At the r²SCAN level, the (110) facet of PdIn2 (space group Fm-3m) shows a surface energy σ of 0.90 J/m^2.
At the r²SCAN level, the (001) surface of Ca2Pd2Bi (space group Immm) shows a surface energy σ of 0.80 J/m^2.
At the r²SCAN level, the (11-21) facet of hexagonal WSi2 shows a surface energy σ of 2.05 J/m^2.
At the r²SCAN level, the (121) facet of orthorhombic LuGaO3 shows a surface energy σ of 1.49 J/m^2.
At the r²SCAN level, the (130) surface of Na3Ag3Ga8 (space group Immm) shows a surface energy σ of 0.70 J/m^2.
According to r²SCAN, the (20-21) facet of Zr5Te6 (space group P-3m1) has a surface energy σ of 0.73 J/m^2.
According to r²SCAN, the (11-23) facet of Ca4TeSe3 (space group R3m) has a surface energy σ of 0.51 J/m^2.
According to r2SCAN+rVV10, the (20-1) facet of SbB3O6 (space group C2) (remark: may be polar) has a surface energy σ of 1.05 J/m^2.
According to r2SCAN+rVV10, the (12-32) facet of CsBeBr3 (space group R3m) (remark: perhaps lowered by a distortion) has a surface energy σ of 0.22 J/m^2.
According to r²SCAN, the (100) facet of Ag5Al3 (space group Amm2) has a surface energy σ of 0.92 J/m^2.
At the r²SCAN level, the (01-18) facet of Sc8ZrN6 (space group R-3) shows a surface energy σ of 2.23 J/m^2.
According to r²SCAN, the (001) facet of InCrCl6 (space group C2) has a surface energy σ of 0.02 J/m^2.
According to r²SCAN, the (10-2) facet of NbSbO5 (space group C2/c) has a surface energy σ of 0.95 J/m^2.
According to r²SCAN, the (101) facet of LiCuIn2Te4 (space group I-4) has a surface energy σ of 0.37 J/m^2.
According to r²SCAN, the (001) facet of CuIn3Sb2Se2 (space group P-4m2) has a surface energy σ of 0.20 J/m^2.
According to r2SCAN+rVV10, the (010) facet of LuPdGa2 (space group Cmcm) has a surface energy σ of 1.55 J/m^2.
According to r²SCAN, the (010) facet of K2NdP5O15 (space group Cc) has a surface energy σ of 0.79 J/m^2.
At the r2SCAN+rVV10 level, the (11-24) facet of Ca3(BO3)P (space group P63/mmc) shows a surface energy σ of 1.13 J/m^2.
According to r²SCAN, the (210) surface of CsPO2F2 (space group Pnma) has a surface energy σ of 0.11 J/m^2.
At the r²SCAN level, the (121) facet of tetragonal PdS shows a surface energy σ of 0.88 J/m^2.
At the r²SCAN level, the (021) facet of Na2Sn2Se5 (space group Pbca) shows a surface energy σ of 0.23 J/m^2.
At the r2SCAN+rVV10 level, the (114) facet of Hg2GeSiAs4 (space group I-4) shows a surface energy σ of 0.67 J/m^2.
According to r2SCAN+rVV10, the (001) facet of CsIOF4 (space group Pnma) has a surface energy σ of 0.15 J/m^2.
According to r²SCAN, the (10-10) facet of Ca4RuO6 (space group R-3c) has a surface energy σ of 1.24 J/m^2.